Relaxed structures from a DFT study of Mg on Zn's site at the Zn core of the 30° Shockley partial in ZnS (F-43m)

They can include metastable forms and reference structures, such as a clean host or a free molecule. Learned potentials proposed many of the starting structures, and made any amorphous part.

The defect in the dipole's cell (MgS288Zn287), relaxed in r2SCAN:
576
Lattice="20.4859 -18.6917 0.9476 19.2474 18.6917 -1.1336 0 0 15.2456" pbc="T T T"
Zn 12.669 9.672 -0.459
Zn 25.903 9.769 -0.525
S 12.692 12.033 -0.461
S 25.897 12.076 -0.487
S 21.555 5.833 -0.36
Zn 17.108 6.577 -0.36
Zn 23.733 6.639 -0.42
S 17.102 8.92 -0.396
S 23.715 8.957 -0.44
Zn 19.302 9.708 -0.392
S 19.316 12.043 -0.375
Zn 14.911 12.792 -0.388
Zn 21.52 12.844 -0.403
Zn 21.61 3.507 -0.274
S 21.553 15.174 -0.339
Zn 17.182 15.932 -0.303
S 24.021 -0.406 -0.071
Zn 19.608 0.387 -0.087
Zn 26.148 0.436 -0.101
Zn 12.993 0.329 -0.02
S 22.006 -3.503 0.094
Zn 17.559 -2.725 0.093
Zn 24.197 -2.744 0.117
S 15.391 -3.514 0.169
S 28.748 -3.452 0.221
Zn 28.736 -5.84 0.31
S 13.265 -6.646 0.357
Zn 11.035 -2.728 0.39
Zn 30.987 -2.788 0.54
Zn 8.855 -5.831 0.555
S 35.443 -3.552 0.627
S 8.839 -3.537 0.639
Zn 4.519 -2.706 0.742
S 4.584 -0.374 0.849
S 31.17 -0.411 0.81
S 37.774 -0.417 0.757
Zn 35.609 0.38 0.8
Zn 2.425 0.41 0.914
Zn 9.138 0.309 0.963
S 35.762 2.708 0.989
Zn 4.838 3.516 1.094
Zn 31.467 3.605 1.133
S 9.327 2.677 1.221
S 31.444 5.899 1.187
Zn 29.251 0.628 1.323
Zn 7.123 6.589 1.255
S 29.251 2.872 1.358
S 11.562 5.76 1.417
Zn 27.018 6.695 1.361
S 27.01 8.995 1.372
Zn 24.813 12.872 1.429
Zn 11.575 3.371 1.466
S 24.852 5.858 1.484
Zn 13.766 6.541 1.496
Zn 20.431 6.608 1.543
S 13.777 8.902 1.454
S 20.414 8.938 1.512
Zn 15.985 9.678 1.506
Zn 22.607 9.739 1.471
S 16.009 12.025 1.518
S 22.611 12.062 1.495
Zn 18.22 12.813 1.534
S 16.12 2.707 1.61
S 22.73 2.717 1.643
Zn 18.3 3.485 1.637
Zn 24.876 3.545 1.567
S 18.243 5.821 1.552
S 18.263 15.152 1.597
Zn 20.478 15.959 1.576
S 20.732 -0.401 1.834
S 27.323 -0.388 1.833
Zn 16.314 0.374 1.821
Zn 22.892 0.393 1.818
S 14.169 -0.41 1.889
S 23.087 -15.945 2.025
S 18.688 -3.506 2.006
S 25.357 -3.491 2.041
Zn 20.868 -2.732 1.987
Zn 18.72 -15.173 2.061
S 18.766 -12.843 2.128
S 25.376 -12.828 2.118
Zn 20.975 -12.053 2.101
S 20.988 -9.716 2.121
Zn 23.195 -8.945 2.128
S 16.556 -6.617 2.148
S 23.186 -6.601 2.092
Zn 18.743 -5.834 2.09
Zn 25.39 -5.848 2.131
Zn 27.564 -2.757 2.089
Zn 14.26 -2.727 2.071
Zn 14.411 -12.04 2.211
S 14.391 -9.733 2.249
S 27.623 -9.738 2.195
Zn 16.585 -8.936 2.166
S 29.85 -6.615 2.233
Zn 29.838 -8.99 2.285
Zn 12.158 -5.863 2.271
S 12.125 -3.578 2.259
Zn 9.965 -8.918 2.401
S 9.952 -6.621 2.446
Zn 32.075 -5.893 2.389
S 32.112 -3.528 2.448
Zn 34.353 -2.777 2.533
S 5.581 -3.505 2.635
Zn 7.796 -2.691 2.565
S 7.836 -0.385 2.748
S 34.481 -0.427 2.693
Zn 32.352 0.425 2.733
Zn 38.882 0.391 2.67
S 1.319 -0.393 2.811
Zn 5.707 0.408 2.759
Zn 34.7 3.522 2.897
S 5.933 2.748 3
S 32.485 2.732 3.012
Zn 8.204 3.435 3.112
Zn 30.347 6.686 3.108
S 8.222 5.808 3.168
Zn 28.114 3.642 3.275
S 28.14 5.927 3.255
Zn 10.448 6.541 3.306
S 10.456 8.915 3.256
Zn 25.9 9.77 3.288
S 25.896 12.077 3.325
S 12.765 2.668 3.414
S 14.911 5.802 3.414
Zn 23.731 6.64 3.392
S 17.101 8.919 3.414
S 23.713 8.958 3.372
Zn 12.669 9.671 3.353
Zn 19.302 9.708 3.419
S 12.692 12.032 3.351
S 19.316 12.043 3.436
Zn 14.912 12.793 3.422
Zn 21.52 12.844 3.408
S 26.005 2.745 3.473
Zn 14.952 3.452 3.494
Zn 21.608 3.507 3.539
S 21.554 5.834 3.452
Zn 17.108 6.577 3.451
S 21.553 15.174 3.472
Zn 17.182 15.932 3.508
S 19.439 2.714 3.557
S 10.933 -0.538 3.699
S 17.446 -0.4 3.742
S 24.024 -0.404 3.74
Zn 19.607 0.386 3.725
Zn 26.151 0.44 3.71
Zn 12.993 0.329 3.792
Zn 22.005 -15.168 3.935
S 22.007 -3.502 3.905
Zn 17.558 -2.727 3.905
Zn 24.198 -2.743 3.928
S 19.788 -15.966 3.959
S 22.065 -12.829 4.004
Zn 17.683 -12.053 4.04
Zn 24.283 -12.058 4.023
S 24.304 -9.71 4.037
Zn 19.882 -8.942 4.027
S 19.862 -6.61 3.998
S 26.525 -6.596 4.048
Zn 22.057 -5.84 3.991
S 15.391 -3.516 3.98
S 28.749 -3.449 4.032
S 15.479 -12.851 4.107
S 17.683 -9.727 4.067
Zn 26.52 -8.959 4.092
Zn 15.439 -5.831 4.056
Zn 28.737 -5.837 4.121
Zn 13.288 -8.952 4.165
S 13.265 -6.651 4.168
Zn 11.035 -2.728 4.202
S 11.078 -9.707 4.287
Zn 30.99 -2.785 4.349
Zn 8.854 -5.83 4.369
S 35.442 -3.55 4.436
S 8.839 -3.536 4.452
Zn 4.519 -2.706 4.553
S 31.175 -0.405 4.613
S 37.772 -0.417 4.567
Zn 35.607 0.379 4.61
S 4.585 -0.374 4.66
Zn 2.426 0.409 4.724
Zn 9.138 0.309 4.774
S 35.752 2.708 4.79
Zn 4.84 3.516 4.905
Zn 31.466 3.607 4.92
S 9.327 2.677 5.033
S 31.445 5.899 4.997
Zn 29.253 0.627 5.129
Zn 7.124 6.59 5.066
S 29.253 2.872 5.166
S 11.562 5.76 5.228
Zn 27.019 6.693 5.172
S 27.011 8.993 5.182
Zn 24.811 12.873 5.241
Zn 11.574 3.371 5.277
S 24.853 5.858 5.295
Zn 13.766 6.541 5.308
S 13.777 8.902 5.266
S 20.413 8.938 5.324
Zn 15.985 9.677 5.317
Zn 22.606 9.74 5.283
S 16.01 12.024 5.328
S 22.61 12.063 5.307
Zn 18.22 12.813 5.345
S 16.118 2.706 5.421
Zn 18.299 3.485 5.448
Zn 24.884 3.545 5.373
S 18.242 5.821 5.363
Zn 20.43 6.608 5.355
S 18.264 15.152 5.407
Zn 20.479 15.959 5.387
S 22.736 2.718 5.452
S 20.734 -0.4 5.645
S 27.325 -0.387 5.644
Zn 16.313 0.373 5.633
Zn 22.894 0.394 5.629
S 14.169 -0.411 5.701
S 23.09 -15.945 5.836
S 18.688 -3.506 5.818
Zn 20.869 -2.731 5.799
Zn 18.714 -15.174 5.868
S 18.764 -12.844 5.939
S 25.377 -12.828 5.93
Zn 20.973 -12.053 5.913
S 20.987 -9.717 5.932
Zn 23.194 -8.945 5.939
S 23.186 -6.601 5.904
Zn 18.743 -5.833 5.902
Zn 25.39 -5.847 5.942
S 25.357 -3.491 5.852
Zn 27.565 -2.757 5.9
Zn 14.26 -2.728 5.882
Zn 14.411 -12.04 6.023
S 27.623 -9.737 6.006
Zn 16.585 -8.936 5.978
S 16.556 -6.617 5.959
S 29.85 -6.615 6.044
S 14.391 -9.733 6.061
Zn 29.839 -8.989 6.096
Zn 12.158 -5.866 6.081
S 12.125 -3.581 6.07
Zn 9.969 -8.927 6.206
Zn 32.075 -5.893 6.199
S 9.953 -6.628 6.255
S 32.112 -3.528 6.257
Zn 34.354 -2.779 6.344
S 5.58 -3.504 6.447
Zn 7.795 -2.689 6.377
S 34.483 -0.43 6.505
Zn 32.355 0.422 6.537
Zn 38.883 0.39 6.48
S 1.319 -0.394 6.622
S 7.836 -0.384 6.56
Zn 5.706 0.408 6.571
Zn 34.703 3.522 6.703
S 5.932 2.748 6.812
S 32.487 2.731 6.794
Zn 8.204 3.435 6.924
Zn 30.348 6.684 6.918
S 8.222 5.808 6.98
Zn 28.117 3.641 7.085
S 28.141 5.926 7.065
Zn 10.448 6.541 7.117
S 10.456 8.915 7.068
Zn 25.901 9.769 7.097
S 25.896 12.076 7.135
S 12.765 2.668 7.225
S 14.91 5.802 7.226
Zn 23.731 6.641 7.203
S 17.101 8.92 7.226
S 23.713 8.958 7.183
Zn 12.669 9.672 7.164
Zn 19.301 9.708 7.231
S 12.692 12.032 7.163
S 19.315 12.043 7.248
Zn 14.912 12.79 7.233
Zn 21.52 12.845 7.22
S 26.007 2.745 7.283
Zn 14.952 3.452 7.305
Zn 21.608 3.508 7.347
S 21.554 5.834 7.262
Zn 17.108 6.577 7.262
S 21.553 15.174 7.284
Zn 17.184 15.93 7.319
S 19.439 2.714 7.367
S 10.933 -0.538 7.509
Zn 19.607 0.386 7.536
Zn 26.152 0.44 7.521
S 17.446 -0.4 7.553
S 24.025 -0.403 7.551
Zn 12.993 0.328 7.603
Zn 22.007 -15.168 7.744
S 22.007 -3.502 7.716
Zn 17.558 -2.727 7.716
Zn 24.198 -2.742 7.74
S 19.79 -15.966 7.763
S 22.065 -12.829 7.814
Zn 24.283 -12.058 7.834
S 24.304 -9.71 7.848
Zn 19.882 -8.942 7.839
S 19.863 -6.61 7.81
Zn 22.058 -5.84 7.803
S 15.391 -3.516 7.791
S 28.748 -3.451 7.844
S 15.479 -12.851 7.919
Zn 17.684 -12.052 7.852
S 17.683 -9.727 7.878
Zn 26.52 -8.959 7.903
S 26.525 -6.596 7.859
Zn 15.439 -5.831 7.868
Zn 28.737 -5.838 7.933
Zn 13.288 -8.952 7.976
S 13.265 -6.651 7.979
Zn 11.035 -2.728 8.012
S 11.079 -9.708 8.096
Zn 8.854 -5.83 8.175
S 35.445 -3.554 8.244
Zn 30.989 -2.79 8.159
S 8.839 -3.536 8.261
Zn 4.518 -2.706 8.365
S 31.171 -0.412 8.414
S 37.777 -0.419 8.377
Zn 35.612 0.376 8.42
S 4.584 -0.374 8.472
Zn 2.424 0.41 8.536
Zn 9.138 0.309 8.586
S 35.769 2.705 8.587
Zn 4.838 3.516 8.717
Zn 31.473 3.603 8.705
S 9.327 2.676 8.845
S 31.444 5.896 8.808
Zn 29.255 0.628 8.94
Zn 7.124 6.589 8.878
S 29.257 2.872 8.978
S 11.562 5.76 9.04
Zn 27.02 6.693 8.982
S 27.011 8.994 8.992
Zn 11.574 3.37 9.089
S 24.852 5.859 9.105
Zn 13.766 6.541 9.12
S 13.777 8.902 9.078
S 20.413 8.938 9.135
Zn 15.985 9.677 9.129
Zn 22.607 9.739 9.095
S 16.009 12.024 9.14
S 22.611 12.063 9.118
Zn 24.812 12.872 9.052
S 16.119 2.707 9.232
Zn 24.875 3.546 9.177
S 18.242 5.821 9.175
Zn 20.431 6.608 9.166
Zn 18.219 12.813 9.157
S 18.263 15.152 9.22
Zn 20.478 15.959 9.199
S 22.73 2.717 9.261
Zn 18.3 3.486 9.26
Zn 16.313 0.374 9.444
Zn 22.892 0.394 9.439
S 14.169 -0.41 9.512
S 20.732 -0.4 9.456
S 27.326 -0.386 9.456
S 23.086 -15.944 9.648
S 18.688 -3.506 9.629
Zn 20.868 -2.731 9.61
Zn 18.726 -15.173 9.674
S 25.376 -12.828 9.741
Zn 20.975 -12.053 9.724
S 20.989 -9.716 9.743
S 23.187 -6.601 9.715
Zn 18.743 -5.833 9.713
S 25.358 -3.491 9.664
Zn 27.566 -2.756 9.713
Zn 14.26 -2.727 9.693
S 18.766 -12.843 9.75
Zn 14.411 -12.04 9.836
S 27.623 -9.738 9.817
Zn 16.585 -8.936 9.789
Zn 23.195 -8.945 9.75
S 16.556 -6.617 9.771
Zn 25.391 -5.847 9.753
S 14.391 -9.733 9.873
Zn 29.839 -8.989 9.908
S 29.85 -6.615 9.855
Zn 12.158 -5.864 9.892
S 12.125 -3.579 9.881
Zn 9.966 -8.92 10.011
Zn 32.075 -5.891 10.011
S 9.952 -6.623 10.063
S 32.112 -3.526 10.069
Zn 34.359 -2.79 10.155
Zn 7.795 -2.691 10.188
S 5.58 -3.505 10.258
S 34.498 -0.444 10.314
Zn 32.367 0.393 10.325
Zn 38.882 0.39 10.293
S 1.319 -0.393 10.434
S 7.836 -0.385 10.371
Zn 5.707 0.408 10.383
S 32.532 2.693 10.538
Zn 34.73 3.519 10.498
S 5.932 2.748 10.624
Zn 8.203 3.435 10.735
Zn 30.345 6.704 10.725
S 8.221 5.808 10.791
Zn 28.098 3.639 10.89
S 28.143 5.925 10.876
Zn 10.447 6.541 10.928
S 10.456 8.915 10.879
Zn 25.903 9.769 10.909
S 25.897 12.076 10.947
S 12.765 2.668 11.037
S 14.911 5.802 11.037
Zn 23.732 6.639 11.014
S 17.101 8.92 11.038
S 23.714 8.957 10.994
Zn 12.668 9.672 10.976
Zn 19.302 9.708 11.042
S 12.691 12.032 10.974
Zn 14.912 12.789 11.047
Zn 21.52 12.845 11.031
S 25.992 2.742 11.087
Zn 14.953 3.452 11.117
S 21.555 5.833 11.074
Zn 17.108 6.577 11.074
S 19.316 12.043 11.059
S 21.553 15.174 11.095
Zn 17.182 15.932 11.132
S 19.44 2.715 11.178
Zn 21.61 3.507 11.159
S 10.933 -0.537 11.321
Zn 19.608 0.387 11.347
Zn 26.147 0.438 11.332
S 17.447 -0.399 11.365
S 24.021 -0.406 11.362
Zn 12.993 0.329 11.414
S 22.006 -3.503 11.527
Zn 17.559 -2.725 11.527
S 19.784 -15.965 11.58
Zn 22.002 -15.168 11.558
S 22.064 -12.829 11.626
Zn 24.282 -12.058 11.646
Zn 19.884 -8.942 11.65
S 19.863 -6.61 11.621
Zn 22.058 -5.841 11.614
S 15.391 -3.514 11.602
Zn 24.197 -2.745 11.551
S 15.481 -12.852 11.731
Zn 17.685 -12.051 11.663
S 17.685 -9.726 11.689
S 24.304 -9.71 11.66
Zn 26.521 -8.959 11.714
S 26.526 -6.596 11.67
Zn 15.44 -5.828 11.679
Zn 28.738 -5.837 11.744
S 28.752 -3.448 11.655
Zn 13.289 -8.947 11.787
S 13.265 -6.646 11.79
Zn 11.035 -2.728 11.824
S 11.075 -9.692 11.902
Zn 8.855 -5.831 11.988
Zn 30.992 -2.779 11.973
S 35.444 -3.556 12.061
S 8.839 -3.537 12.073
Zn 4.518 -2.706 12.177
S 31.182 -0.397 12.234
S 37.773 -0.416 12.19
Zn 35.607 0.378 12.234
S 4.584 -0.374 12.283
Zn 2.425 0.41 12.348
Zn 9.138 0.309 12.397
S 35.747 2.708 12.415
Zn 4.838 3.516 12.528
Mg 31.479 3.588 12.527
S 31.445 5.971 12.626
Zn 29.242 0.604 12.75
S 9.327 2.677 12.656
Zn 7.124 6.589 12.689
S 29.189 2.847 12.801
Zn 27.021 6.692 12.794
S 27.013 8.993 12.804
Zn 11.574 3.371 12.9
S 11.562 5.76 12.851
S 24.854 5.857 12.917
Zn 13.766 6.541 12.931
S 13.777 8.902 12.889
S 20.414 8.938 12.947
Zn 15.985 9.677 12.94
Zn 22.607 9.739 12.905
S 22.611 12.063 12.929
Zn 24.813 12.872 12.864
S 16.12 2.707 13.044
Zn 24.881 3.544 12.994
S 18.243 5.821 12.986
Zn 20.431 6.608 12.977
S 16.009 12.024 12.953
Zn 18.219 12.813 12.968
S 18.263 15.152 13.031
Zn 20.478 15.959 13.011
S 22.733 2.717 13.074
Zn 18.301 3.486 13.071
S 14.169 -0.41 13.323
S 20.733 -0.399 13.267
S 27.312 -0.401 13.267
Zn 16.314 0.374 13.255
Zn 22.893 0.394 13.251
S 18.689 -3.503 13.44
Zn 20.869 -2.73 13.421
S 23.087 -15.945 13.459
Zn 18.712 -15.175 13.492
Zn 20.973 -12.054 13.535
S 23.185 -6.603 13.526
Zn 18.746 -5.83 13.525
S 25.353 -3.497 13.475
Zn 27.561 -2.766 13.524
Zn 14.26 -2.727 13.504
S 18.764 -12.844 13.562
S 25.376 -12.828 13.553
Zn 14.42 -12.018 13.648
S 20.987 -9.718 13.555
S 27.623 -9.738 13.629
Zn 16.593 -8.927 13.6
Zn 23.193 -8.947 13.562
S 16.559 -6.61 13.582
Zn 25.389 -5.851 13.565
S 14.4 -9.715 13.684
Zn 29.838 -8.989 13.719
S 29.85 -6.615 13.667
Zn 12.159 -5.863 13.704
S 12.125 -3.578 13.693
Zn 9.969 -8.924 13.829
Zn 32.075 -5.891 13.822
S 9.953 -6.625 13.877
S 32.111 -3.525 13.882
Zn 34.356 -2.783 13.968
Zn 7.796 -2.69 13.999
S 5.581 -3.505 14.069
S 34.489 -0.435 14.128
Zn 38.882 0.39 14.105
S 1.318 -0.393 14.245
S 7.836 -0.385 14.183
Zn 5.707 0.408 14.194
Zn 32.359 0.407 14.181
Zn 34.714 3.52 14.343
S 5.932 2.748 14.435
S 32.513 2.704 14.5
Zn 8.204 3.435 14.547
S 8.221 5.808 14.603
Zn 30.342 6.705 14.553
Zn 28.094 3.643 14.723
S 28.14 5.928 14.691
Zn 10.448 6.541 14.74
S 10.456 8.916 14.69
S 12.766 2.668 14.848
S 14.911 5.802 14.848
S 25.99 2.742 14.913
Zn 14.953 3.452 14.928
S 19.44 2.714 14.99
S 10.933 -0.538 15.133
S 17.447 -0.399 15.177
S 19.784 -15.965 15.391
Zn 22.002 -15.168 15.368
S 22.064 -12.829 15.438
S 19.863 -6.61 15.433
Zn 22.058 -5.841 15.426
S 15.481 -12.85 15.541
Zn 17.686 -12.052 15.475
Zn 24.282 -12.059 15.457
S 17.685 -9.726 15.501
S 24.303 -9.711 15.471
Zn 26.52 -8.96 15.526
Zn 19.884 -8.942 15.462
S 26.524 -6.598 15.482
Zn 15.44 -5.828 15.491
Zn 13.288 -8.947 15.6
S 11.075 -9.691 15.728
